First-principles data

Formula & Space group & System & Functional & Remark & Result \\
\hline
Sn2SiGe3Se12 & P1 & - & DFT-HSE06 & - & mean distance from Si to its 4 nearest neighbours 2.280 Å \\
PdPtCa2 & Fm-3m & nickel substitutional on palladium (NiPd), site fraction 1/8 & DFT-PBEsol & - & density of states within about 0.4 eV of the Fermi level 0.317 states/eV per atom \\
(010)-oriented ZnBeTe2 surface & Cm & 10.3 Å thick & SCAN+rVV10 & - & ionization potential 5.5 eV \\
ordered Ga0.5Al0.5P0.75As0.25 & P1 & neutral gallium-on-phosphorus antisite (GaP) (site 6 of 6), 32-atom host supercell & DFT-r2SCAN & doubtful: the moment doesn't fit the electron count, so bands are partly filled on this k-mesh & net spin moment of the cell 1.223 μB; largest spin moment on one atom 0.222 μB \\
AlCuMg14 & P-6m2 & - & AM05 & - & density of states within about 0.4 eV of the Fermi level 0.354 states/eV per atom \\
AlAg6 & R-3 & - & MS0 & - & density of states within about 0.2 eV of the Fermi level 0.302 states/eV per atom \\
(100)-oriented dittmarite-type KH2MnPO5 surface & - & 11.3 Å thick & PBEsol+U & not the ground state; doubtful: it includes the strain energy of another functional's geometry & surface energy 0.5 J/m2 \\
Bi2In2Au3AgSn2 & P3m1 & - & DFT-PBEsol & doubtful: the cell and its end members may not have kept one structure & energy of mixing from SnAu2InBi and SnAg2InBi in the P3m1 structure 12.93 meV/atom \\
PtAg2 & P2/m & (001) surface, 12.3 Å film & DFT-r2SCAN & doubtful & work function 4.5 eV \\
AlB2As3 & I-4m2 & - & DFT-r2SCAN & - & calculated band gap 0.9 eV \\
(100)-oriented SnZr2Mg surface & I4/mmm & 6.5 Å thick & DFT-PBEsol & - & work function 3.8 eV \\
(10-11)-oriented hcp Ni surface & - & 5.6 Å thick & TASK & - & magnetic moment 0.8 μB/atom \\
Rh5Y2As2 & P4/mmm & silver substitutional on rhodium (AgRh) (14-fold site), site fraction 1/20 & SevenNet-l3i5 (machine-learned potential) & - & substitution energy 0.4 eV \\
Ga5InP2As4 & Cm & neutral gallium vacancy (VGa) (site 4 of 5), 36-site supercell, all Δμ = 0 relative to the elemental phases & MACE-MPA-0 (machine-learned potential) & - & formation energy 2.7 eV \\
LaCu2Sb2Se2O4 & I4/mmm & Co substituting for Cu, 1 in 8 & DFT-HSE06 & - & net spin moment of the cell 2.312 μB; largest spin moment on one atom 2.409 μB \\
CoNbSi & P4/nmm & indium substitutional on silicon (InSi), site fraction 1/8 & MACE-MPA-0 (machine-learned potential) & - & substitution energy 3.3 eV \\
LiYB4H16 & P-42m & neutral H vacancy (site 1 of 3), 44-atom cell & DFT (LDA) & - & net spin moment of the cell 1 μB; largest spin moment on one atom 0.119 μB \\
Zn2Pd9Hf & P4/mmm & platinum substitutional on palladium (PtPd) (site 2 of 4), site fraction 1/36 & DFT-r2SCAN & - & density of states within about 0.4 eV of the Fermi level 0.761 states/eV per atom \\
SrPdGe3 & I4mm & Cd substituting for Pd, 1 in 5 & DFT-PBEsol & - & substitution energy 1.7 eV \\
L12 Ru3Nb & - & arsenic substitutional on niobium (AsNb), site fraction 1/8 & DFT-r2SCAN & - & density of states within about 0.4 eV of the Fermi level 1.037 states/eV per atom \\
Pd4Mo & I4/m & - & TM & - & density of states within about 0.4 eV of the Fermi level 0.798 states/eV per atom \\
MnZn3La2Ge4 & P-4m2 & - & DFT-r2SCAN & - & lattice constant a 4.343 Å; lattice constant c 10.48 Å \\
Co3PtIr2 & P4/mmm & - & DFT-r2SCAN & doubtful & bulk modulus 240 GPa \\
Al8NP7 & P-4m2 & neutral O interstitial, 64-atom cell & WC & - & calculated widest gap near the Fermi level 0.890 eV; calculated gap between filled and empty levels 0.890 eV \\
(101)-oriented U2SbN2 surface & I4/mmm & 7.3 Å thick & DFT-HSE06 & - & largest spin moment on one atom 1.506 μB \\
Sr2GaTaO6 & Fm-3m & P substituting for O, 1 in 18 & DFT-r2SCAN & - & net spin moment of the cell 1 μB; largest spin moment on one atom 0.438 μB \\
SnAu2Mg4 & R-3m & - & DFT-PBEsol & - & elastic constant C33 77.11 GPa; elastic constant C44 20.00 GPa; Poisson's ratio (Hill average) 0.377; longitudinal speed of sound in a polycrystal 3.424 km/s; transverse speed of sound in a polycrystal 1.523 km/s; elastic Debye temperature 186.7 K \\
ordered Hf0.75Zr0.25C & P4/mmm & neutral zirconium vacancy (VZr), 32-site supercell, all Δμ = 0 relative to the elemental phases & BEEF-vdW & doubtful: it includes the strain energy of another functional's geometry & formation energy 8.8 eV \\
ordered In0.25Ga0.75P0.5Sb0.5 & P-4m2 & - & DFT-HSE06 & - & calculated widest gap near the Fermi level 0.778 eV; calculated gap between filled and empty levels 0.778 eV \\
stannite Cu2HgSiTe4 & I-42m & Mn substituting for Si, 1 in 4 & DFT-r2SCAN & - & lattice constant a 6.150 Å; lattice constant c 11.91 Å; mean distance from the doped site to its 4 nearest neighbours 2.641 Å; change in volume per atom 0.484 % \\
TiVN & P3m1 & neutral Ti vacancy, 27-atom cell, from the pure elements & BEEF-vdW & doubtful: it includes the strain energy of another functional's geometry & formation energy 3.8 eV \\
CuSiAsS & R3m & - & DFT (LDA) & doubtful: the gap is so narrow that the bands may be inverted & hole mass (harmonic mean over directions) 0.253 m_e \\